Computed values

Formula	Symmetry	Functional	Result
trigonal CaZr2CF4	P-3m1	r2SCAN+rVV10, for the best-conducting or the mean polarisation	Epl of the lowest plasmon mode (best-conducting or average polarization) 2.39 eV
orthorhombic BiO(NO3) (bismuthyl nitrate)	Aem2	the Bethe-Salpeter equation (on r2SCAN's bands)	total oscillator strength f_tot of the first bright exciton 0.14 per nm³; singlet–triplet exchange splitting of the lowest exciton 474.9 meV; oscillator strength f of the lowest-energy bright exciton, maximized over light polarization 0.4 per nm³; BSE binding energy of the lowest singlet exciton 2.356 eV; E(first bright exciton) − E(S1) 1235 meV
cubic PaB12	Fm-3m	r²SCAN	transport spin polarization (negative if minority spins dominate) 0.0 %; minimum directional plasma frequency 4.21 eV; intraband plasma frequency maximised over crystal directions 4.21 eV; ρ × λ 13.3 10⁻¹⁶ Ω m²; ρλ along the best axis 13.3 10⁻¹⁶ Ω m²; resistivity scaling figure of merit ρ0 × λ (worst axis) 13.3 10⁻¹⁶ Ω m²
rhombohedral CaSiH	R-3m	r2SCAN+rVV10	volumetric mass density 2.19 g/cc; E_hull (compound itself excluded from the hull) 27 meV/atom; cohesive energy 3.67 eV/atom; density of states at the Fermi energy 0.13 per eV per atom
sudburyite (palladium antimonide)	-	PBEsol	electrical resistivity at 300 K 14.3 uOhm cm
tetragonal Ba2MgGe2	P4/mbm	r2SCAN+rVV10	spectral bandwidth of optical hyperbolicity 0.00 eV; CIE 1976 a,b chroma 6; color coordinate L* 72; a* (CIE 1976 L*a*b*) -5; b* (yellowness/blueness) -3; minimum principal-axis plasma energy ħω_p,min 1.48 eV
cubic BiAuS2	Fd-3m	r2SCAN+D4	formation energy -0.10 eV/atom
orthorhombic LuYS3	Pnma	HSE06	calculated lowest direct bandgap 1.61 eV
orthorhombic LiSrBr3	Cmcm	r2SCAN+rVV10	ε(0) 13.2
orthorhombic Mg2TcRuB2	F222	r²SCAN	net spin moment 0.00 μB per atom
Yb2Tl	Pnma	r²SCAN	formation energy -0.44 eV/atom
SrMgSn3	I4mm	r²SCAN	net spin moment 0.00 μB per atom
tetragonal PbMo2O6	P4/mmm	r²SCAN	minimum principal-axis plasma energy ħω_p,min 2.11 eV; fraction of incident solar radiation absorbed by a flat surface 49 %; plasmonic quality factor −ε1/ε2 at 633 nm 0.48; R at 633 nm 23 %; visible light transmittance of a film 10 nm thick 89 %; variation of reflectance R with polarisation at 633 nm 40 points
monoclinic Nb5Sb2Te2	C2/m	r²SCAN	volumetric mass density 8.13 g/cc; E_hull (compound itself excluded from the hull) 24 meV/atom; cohesive energy 5.04 eV/atom; density of states at the Fermi energy 0.51 per eV per atom
trigonal HfZrN2Se	P-3m1	r²SCAN	formation energy -1.89 eV/atom
hexagonal Hf2SnB2	P-6m2	r²SCAN	mean atomic volume 14.6 Å³ per atom